Crystal, Symmetry, System, Functional, Remark, Result
β-Si3N4(0001) with 6.0 NH2 and 6.0 NH per nm², -, "etch step (*N)2(*NH)SiF + HCl(g) + NH3(g) → (*N)2SiClF···*NH2 + NH3(g) (HCl adding across the Si-N back bond (to *NH), with NH3 as the proton's relay), 1.50 nm² cell", RPBE//r²SCAN+rVV10, not checked against measurements; a proton is already shared or passed in the adsorbed state, combined adsorption energy E_ads of both molecules in the pre-reaction complex (negative if favourable) -0.77 eV
clean Ni(111), -, "ordered monolayer of the thiol C10H5F17S (R-SH → RS* + ½ H2, R = 1H,1H,2H,2H-perfluorodecyl), 1-molecule cell, 2.4 molecules/nm²", optB88-vdW on rev-vdW-DF2 geometries, not checked against measurements; uncertain by about 0.2 μB, spin moment change Δm_s of the FM slab on coating -0.7 μB per molecule
β-Ga2O3, C2/m, "C on O's site next to Mg on Ga's site, charge 0, spin 1/2, on the O site with 3 Ga at a mean 1.91 Å and the Ga site with 6 O at a mean 2.00 Å, about C1 symmetry, nucleus: Ga with 3 O at 1.83 to 1.89 Å and 1 C at 1.93 Å, 1.93 Å from the atom with the most spin", PBEsol on HSE06 geometries, -, nuclear quadrupole coupling constant (NQCC) of gallium-69 -40.6 MHz; Voronoi spin population of the atom 0.018 electrons
amorphous In-Ga mixed oxide with a molar In-to-Ga ratio of 3:1, -, "18 Ga atoms, quenched sample no. 7, free of defects", DFT (r2SCAN), such values missed their lab check; a learned potential made the glass, ⁷¹Ga C_Q magnitude averaged over all sites 16.2 MHz; mean gallium-71 quadrupolar coupling magnitude C_Q for the 10 atoms with 4 oxygen nearest neighbours 14.4 MHz; mean gallium-71 quadrupolar coupling magnitude C_Q for the 6 atoms with 5 oxygen nearest neighbours 20.4 MHz